Simulation summary

PbSe₃Sn, 2D sheet by rev-vdW-DF2 => density of states within about 0.4 eV of the Fermi level 0.370 states/eV per atom
Al7Mo in Pm-3 by DFT-PBEsol => density of states within about 0.4 eV of the Fermi level 0.304 states/eV per atom
NbO₄Ti in Cmmm, (010) face, 10.1 Å slab by DFT-PBEsol => density of states within about 0.2 eV of the Fermi level 0.569 states/eV per atom
GeSiSn in P3m1, (112̄0) face, H-capped slab of thickness 4.2 Å by optB86b-vdW => ionization energy 5.04 eV
palladium ditelluride in Pa3̄, (111) face, 3.8 Å slab by DFT-PBEsol (remark: doubtful) => work function 4.70 eV
AlAsGa₂Sb₂ in P3m1, Si_Al, 1 out of 4 by MS2 (remark: doubtful: it includes the strain energy of another functional's geometry) => substitution energy 1.43 eV
CN₃Nb₂W₂ in Pm, Mo_W (next to 2 C and 4 N), 1 out of 6 by DFT-PBEsol => lattice constant a 5.670 Å, lattice constant b 2.908 Å, lattice constant c 5.784 Å, mean distance from the doped site to its 6 nearest neighbours 2.203 Å, change in volume per atom -0.083 %
AlInPSb in P3m1, (112̄0) face, 6.4 Å slab by WC => ionization energy 5.00 eV